DFT results

- atomic O adsorbed on Sc/Si-terminated ScSi(010) (axes c < a < b): rev-vdW-DF2 (remark: the program warned about an electronic state) nearest-neighbour O_ads–Sc_surf distance 1.94 angstrom